excess Mo atom in non-crystalline GeSe2, net charge 0, mean of the cells by PBEsol on r²SCAN geometries (remark: not checked against measurements; a learned potential made the glass; the guest binds to a flaw of the glass in some cells; a lower path may be missing; a saddle is unconfirmed) -> overall barrier to travel 10 Å from the most stable position 2.79 eV
an extra Na atom in organosilicate glass (SiCOH) with two methyl groups to three Si, charge 0, mean over cells by PBEsol on r²SCAN geometries (remark: not checked against measurements; the glass is a bond-switching model; charge or spin leaves the guest in some cells) -> overall barrier to travel 10 Å from the most stable position 0.38 eV
an extra Na atom in amorphous Ta2O5, charge +1, mean over cells by PBEsol on r²SCAN geometries (remark: not checked against measurements; a learned potential made the glass) -> overall barrier to travel 10 Å from the most stable position 1.43 eV
an extra K atom in borosilicate glass with four B to 15 Si, charge +1, mean over cells by r²SCAN+rVV10 on r²SCAN geometries (remark: not checked against measurements; the glass is a bond-switching model; a lower path may be missing) -> overall barrier to travel 10 Å from the most stable position 0.83 eV